First-principles data

r²SCAN+U predicts that NiVO3 (P-1) has a spin-phonon frequency shift Δω at Γ of 25 cm^-1 and a lowest Γ-point optical phonon frequency across both magnetic orders of 183 cm^-1.